Computed values

Q: What does GW (G₀W₀@LDA) give for NaCl-type silver monochloride (-1% biaxial strain parallel to (001))?
A: The calculated VBM–CBM gap is 2.29 eV.
Experiment gives unstrained AgCl (Fm-3m) a band gap of 3.2 eV (indirect).

Q: What does DFT (PBEsol) give for In₂B₂PBi₃ in Pmm2, orthorhombic?
A: The V/N is 25.7 A^3/atom.

Task: estimate the PBE+D3(BJ) result for AlBSb2 in Amm2.
Answer: formation energy per atom 0.67 eV atom⁻¹

Q: What does DFT (PBEsol) give for ZrSiO4 in F-43m (-1.5% biaxial strain in the (110) plane)?
A: The calculated VBM–CBM gap is 5.00 eV.
In the lab, unstrained ZrSiO4 (phase not stated) shows a band gap of 6.5 eV.

Task: estimate the DFT-LDA result for GaAlP2 in R3m (-4.5% biaxial strain in the (0001) plane).
Answer: V/N 18.9 A^3/atom

Task: estimate the DFT-LDA result for Ba2TiTaO6 in P4/mmm (remark: doubtful: it includes the strain energy of another functional's geometry).
Answer: formation energy per atom -3.55 eV atom⁻¹

Q: What does SCAN give for TiHf₂NbO₈ in Pmmm, orthorhombic (-2.4% biaxial strain parallel to (100))?
A: The calculated VBM–CBM gap is 0.00 eV.

Task: estimate the PET-OMAD-S (machine-learned potential) result for ScNbTe₃ in R3̄, rhombohedral (remark: without LO-TO splitting).
Answer: highest phonon wavenumber at q = 0 (without LO–TO splitting) 265 cm⁻¹